{"compound": "low-density a-InGaZnO₄ (ρ = 5.24 g/cm³)", "system": "Ga atom (bonded to 5 O; to 4 O without the defect; 3.01 Å from the defect) at interstitial H (charge -1; as a hydroxyl; nearest metals In at 2.6 Å, Zn at 2.6 Å, Ga at 3.0 Å, Ga at 3.0 Å and Ga at 3.1 Å)", "method": "HSE06 on r2SCAN geometries", "remark": "such values missed their lab check; a learned potential made the glass; metals trap two of the electrons, and in HSE06 such forms are almost never as stable as charge +1", "⁷¹Ga quadrupolar coupling constant C_Q [MHz]": -24.8}